few-layer MoSe₂ (8 layers, stacked AbA/BcB/CaC/AbA/BcB/CaC/AbA/BcB), sites lettered from the bottom, anions in capitals by r²SCAN+rVV10 => spacing between the facing atomic planes of layers 1 and 2 (from the bottom) 3.252 Å, spacing between the facing atomic planes of layers 2 and 3 (from the bottom) 3.245 Å, spacing between the facing atomic planes of layers 3 and 4 (from the bottom) 3.244 Å, spacing between the facing atomic planes of layers 4 and 5 (from the bottom) 3.243 Å, spacing between the facing atomic planes of layers 5 and 6 (from the bottom) 3.243 Å, spacing between the facing atomic planes of layers 6 and 7 (from the bottom) 3.245 Å